2H-molybdenum(IV) sulfide (space group P6<sub>3</sub>/mmc), under +2% of biaxial strain in the (0001) plane by DFT-LDA -> calculated widest gap near the Fermi level 0.623 eV, calculated gap between filled and empty levels 0.623 eV